| crystal | symmetry | case | theory | remark | result |
|---|---|---|---|---|---|
| gaseous Si(OH)(OEt)⁺ | - | doublet, cation of: ethoxo(hydroxo)silicon | ωB97X-D3(BJ) | - | shortest centre–ligand Si–O bond distance 1.562 Å; maximum centre-to-ligand Si–O distance 1.586 Å; angle between two Si–O bonds 116 degrees |
| SiO2 | P3121 | α-quartz structure, in tension along [10-11], other stresses relaxed | r2SCAN meta-GGA | the indices depend on the axes' setting, which may be turned 180° about c from the usual one | minimum Si–O distance at maximum stress among atoms that are neighbors in the unstrained crystal 1.6 Å; largest separation of initially neighbouring silicon and oxygen atoms at the highest stress reached 1.92 Å |
| gaseous Si(OH)(OtBu)2 | - | name: bis(tert-butoxo)(hydroxo)silicon | ωB97X-D3(BJ) | - | shortest centre–ligand Si–O bond distance 1.638 Å; maximum centre-to-ligand Si–O distance 1.657 Å; O-Si-O bond angle (min.) 108 degrees; maximum bond angle θ(O-Si-O) 109 degrees |
| gaseous Si(OH)(OMe)2⁺ | - | singlet, cation of: hydroxodimethoxosilicon | ωB97X-D3(BJ) | - | shortest centre–ligand Si–O bond distance 1.556 Å; maximum centre-to-ligand Si–O distance 1.575 Å; O-Si-O bond angle (min.) 119 degrees; maximum bond angle θ(O-Si-O) 121 degrees |
| gaseous Si(OtBu)3⁻ | - | singlet, anion of: tris(tert-butoxo)silicon | ωB97X-D3(BJ) | - | shortest centre–ligand Si–O bond distance 1.718 Å; maximum centre-to-ligand Si–O distance 1.765 Å; O-Si-O bond angle (min.) 94 degrees; maximum bond angle θ(O-Si-O) 102 degrees |
| gaseous Si(OMe)3(StBu)⁻ | - | doublet, in loosely held pieces, anion of: (tert-butanethiolato)trimethoxysilane | ωB97X-D3(BJ) | - | shortest Si–O distance 1.670 Å; Si–S interatomic distance 2.009 Å |